Simulation summary

HSE06 run on InGa2Cl7(010) slab (Pna21), top layer Cl, then half a layer of Cl and Cl, from the bulk band edges finished: conduction band minimum below the vacuum level = 2.8 eV
HSE06 run on LaY3Se6(001) slab (P21/m), top layer Se, then YSe, from the bulk band edges finished: conduction band minimum below the vacuum level = 3.8 eV
r2SCAN run on CaCu2F8(112) slab (I422), top layer F, then 2 F, from the bulk band edges finished: conduction band minimum below the vacuum level = 7.7 eV
r2SCAN run on AgCoS2(10-14) slab (R-3m), top layer S, then AgCo, from the bulk band edges finished: conduction band minimum below the vacuum level = 4.5 eV